Computed values

| Formula | Symmetry | System | Method | Result |
|---|---|---|---|---|
| In6S7 | P2_1/m, No. 11 | under biaxial strain of +1.5% in the (001) plane | MACE-MPA-0 (machine-learned potential) | E_strained − E_unstrained 2.367 meV per atom; average of the two in-plane principal stresses (tension taken as positive) 1.027 GPa |
| Co2PuSi2 | Fmmm, No. 69 | +2.25% strain along [100], no Poisson relaxation | MACE-MPA-0 (machine-learned potential) | E_strained − E_unstrained 4.584 meV per atom; tension-positive uniaxial stress 4.236 GPa |